DFT results

Task: estimate the dielectric-dependent range-separated hybrid r2SCAN result for Ge on Sn's site in free-standing monolayer 1T-SnS2 (remark: such values missed their lab check).
Answer: transition level above valence band (-1/-2) 3.69 eV, transition level below conduction band (-1/-2) -0.10 eV, transition level relative to the vacuum level (-1/-2) -4.34 eV, transition level above valence band (+2/0) 0.82 eV, transition level below conduction band (+2/0) 2.77 eV and transition level relative to the vacuum level (+2/0) -7.21 eV

Task: estimate the r2SCAN result for an O-for-N substitution neighboring the N vacancy in β-Si3N4 (most stable configuration of each charge state) (remark: its two charges lie on unlike sites or axes; not checked against measurements).
Answer: transition level above valence band (0/-1) 3.39 eV, pressure coefficient of the transition level's height above the valence band (0/-1) 5 meV/GPa and pressure coefficient of the transition level's depth below the conduction band (0/-1) 9 meV/GPa

Task: estimate the rev-vdW-DF2 result for Pt on W's site in free-standing monolayer 2H-WSe2 (remark: such values missed their lab check).
Answer: transition level above valence band (-1/-2) 1.98 eV, transition level below conduction band (-1/-2) -0.38 eV and transition level relative to the vacuum level (-1/-2) -3.34 eV

Q: What does G₀W₀@r2SCAN + r2SCAN relaxation energies give for an O-for-As substitution in zincblende GaAs in F-43m (remark: spin-orbit coupling matters here, and is left out; a charge may not be stable; not converged with the cell's size; not checked against measurements)?
A: The transition level above valence band (+1/0) is 1.05 eV.
Measurements on GaAs (F-43m) find a defect level below the conduction band of 0.17 eV (for O, donor).

Q: What does HSE06 give for interstitial O in amorphous In-Ga-Zn oxide (In:Ga:Zn = 1:3:2) (at a site where it rests at charge 0 as a peroxide ion, with O bonded to Ga at 1.92 Å, Zn at 2.12 Å, and O bonded to Ga at 1.89 Å, Zn at 2.00 Å) (remark: a learned potential made the glass; not checked against measurements, and a related check on crystals missed; one site in one model)?
A: The transition level above valence band (0/-2) is 1.72 eV.

Q: What does r2SCAN with HSE06 band edges give for interstitial Al in Si2CN4 in Aea2 (remark: a lower state may be missing; an unsure finite-size correction; the carriers may be the host's own; a charge may not be stable; the host's gap may be too narrow)?
A: The transition level above valence band (-1/-3) is 4.69 eV and the transition level below conduction band (-1/-3) is 1.08 eV.

Q: What does DD-RSH-CAM give for a Hf-for-Ge substitution in cristobalite-like GeSe2 in I-42d (remark: spin-orbit coupling matters here, and is left out; less sure for a partly filled d or f shell)?
A: The transition level above valence band (0/-2) is 2.07 eV and the transition level below conduction band (0/-2) is 0.80 eV.

Task: estimate the rev-vdW-DF2 result for substitutional point defect Ag_B in an unsupported h-BN monolayer (remark: such values missed their lab check).
Answer: transition level above valence band (0/-1) 2.44 eV, transition level relative to the vacuum level (0/-1) -3.54 eV, transition level above valence band (-1/-2) 5.00 eV and transition level relative to the vacuum level (-1/-2) -0.97 eV

Q: What does HSE06 give for a Hg-for-Hf substitution in monoclinic HfO2 in P21/c (most stable configuration of each charge state) (remark: not checked against measurements)?
A: The transition level above valence band (-1/-2) is 1.42 eV, the pressure coefficient of the transition level's height above the valence band (-1/-2) is 13 meV/GPa and the pressure coefficient of the transition level's depth below the conduction band (-1/-2) is -13 meV/GPa.

Q: What does dielectric-dependent range-separated hybrid r2SCAN give for Cr on Mo's site in free-standing monolayer 2H-MoTe2 (remark: such values missed their lab check)?
A: The transition level above valence band (+1/0) is 0.12 eV, the transition level below conduction band (+1/0) is 1.78 eV, the transition level relative to the vacuum level (+1/0) is -5.28 eV, the transition level above valence band (0/-1) is 1.37 eV, the transition level below conduction band (0/-1) is 0.53 eV and the transition level relative to the vacuum level (0/-1) is -4.03 eV.

Q: What does dielectric-dependent range-separated hybrid r2SCAN give for the Al adatom defect in free-standing monolayer MoSe2 (2H phase) (remark: depends on the cell's size; such values missed their lab check)?
A: The transition level above valence band (+1/0) is 1.65 eV, the transition level below conduction band (+1/0) is 0.79 eV and the transition level relative to the vacuum level (+1/0) is -4.34 eV.

Q: What does G₀W₀@r2SCAN + r2SCAN relaxation energies give for interstitial Mg in Al7BN8 in Cm (an ordered alloy) (remark: a lower state may be missing; the guest may have taken a host atom's site; the carriers may be the host's own; the host's gap may be too narrow; not converged with the cell's size; not checked against measurements)?
A: The transition level above valence band (+2/+1) is 3.33 eV and the transition level above valence band (+1/0) is 3.31 eV.